cubic Hf1 Mg1 Ni4 (F$\bar{4}$3m), -3.6% (001) biaxial strain; r2SCAN meta-GGA; volume 12.5 Å³/atom
MgHCl (P63/mmc), +2.25% biaxial strain in the (11-20) plane, other dimensions held; GGA-PBEsol; hole mass (harmonic mean over directions) 0.799 m_e; energy relative to the unstrained cell 3.744 meV/atom; mean in-plane stress, positive in tension 1.682 GPa
Al5Sb3Te3 (Pmm2); WC; hole mass (harmonic mean over directions) 0.670 m_e
SrCaN4 (C2), at 4 GPa; HSE06 hybrid DFT; density of states within about 0.2 eV of the Fermi level 0.376 states/eV per atom
cubic F6 Mg1 V1 (Fm$\bar{3}$m); TASK; density of states within about 0.2 eV of the Fermi level 0.934 states/eV per atom; spin polarisation near the Fermi level 100 %; largest spin moment on one atom 1.097 μB
rhombohedral Al1 B4 N1 P4 (R3m); DFT-LDA; density of states within about 0.2 eV of the Fermi level 0.191 states/eV per atom
rhombohedral Ag3 Ga4 Pt1 (R3); SevenNet-l3i5 (machine-learned potential) (remark: without LO-TO splitting); highest zone-center phonon frequency 219 cm-1
FePtAl (P63/mmc); LAK; net magnetic moment 1.04 μB/atom
trigonal Co3 Mo1 Ru6 (P3m1), +3% biaxial strain in (10$\bar{1}$0), no Poisson relaxation; r2SCAN meta-GGA; net magnetic moment 0.59 μB/atom
tetragonal Ag8 Sn1 (I4/mmm); HSE06 hybrid DFT; formation energy -0.01 eV/atom
orthorhombic Co1 Cr2 Ni1 Zn2 (Amm2); r2SCAN meta-GGA; density of states within about 0.2 eV of the Fermi level 0.460 states/eV per atom
cubic Al1 Fe2 Hf1 (Fm$\bar{3}$m), uniaxial [110] strain of -2%; PBEsol+SOC; density of states within about 0.2 eV of the Fermi level 1.026 states/eV per atom; largest spin moment on one atom 0.491 μB; largest orbital moment on one atom, in size 0.022 μB